## tetragonal Li₃PS₄ (lithium thiophosphate) in I4̄2m, #121
PET-OMat-S (machine-learned potential) results
remark: without LO-TO splitting
top zone-centre optical mode: 518 cm⁻¹

## B2 CoFe in Pm-3m, at 4.5 GPa
GGA-PBE results
remark: without LO-TO splitting
top zone-centre optical mode: 264 cm⁻¹

## trigonal Sn₂SbI in P3m1, #156
PET-OMat-S (machine-learned potential) results
remark: without LO-TO splitting
top zone-centre optical mode: 135 cm⁻¹

## tetragonal TiHfCN in P4/mmm, #123
optB88-vdW results
remark: without LO-TO splitting
top zone-centre optical mode: 616 cm⁻¹

## rhombohedral ordered Cd₀.₅Zn₀.₅S₀.₅Se₀.₅ in R3m, #160, (0001) biaxial strain, ε = -0.5%
GGA-PBEsol results
remark: without LO-TO splitting
top zone-centre optical mode: 277 cm⁻¹

## trigonal ordered Ge₀.₇₅Si₀.₂₅ in P3̄m1, #164
GFN1-xTB (tight binding) results
remark: without LO-TO splitting
top zone-centre optical mode: 324 cm⁻¹

## H2MnO2, sheet, +1% biaxial strain in its plane
r²SCAN results
remark: without LO-TO splitting
top zone-centre optical mode: 3843 cm⁻¹

## cubic SrMg in Pm3̄m, #221
PET-MAD-S 1.6 (machine-learned potential) results
remark: without LO-TO splitting
top zone-centre optical mode: 167 cm⁻¹